First-principles data

formula	symmetry	system	functional	remark	average electron effective mass [mₑ]	experimental value
ordered Hf0.5Zr0.5O2	#6	-	DFT (LDA)	-	1.17	-
CdZn2SeTe2	#156	-	DFT-HSE06	-	0.12	-
MoTlOCl4	C2	-	TASK	doubtful	4.00	-
Kr	Fm-3m	at 8 GPa	HISS	-	0.34	Kr (solid, Fm-3m) at ambient pressure: electron mass = 0.5 m_e (from Wannier series of methyl iodide impurity, impurity absorption spectra)
SrNiSeO6	#149	-	DFT-r2SCAN	-	2.23	-
CsAlAsH	P3m1	+2.4% biaxial strain in the (0001) plane, other dimensions held	TM	-	0.19	-
Be2ZnCd5S8	C2	-	DFT-r2SCAN	-	0.21	-
CH7F5N6O2S	#2	-	HSE06+D3(BJ)	-	6.28	-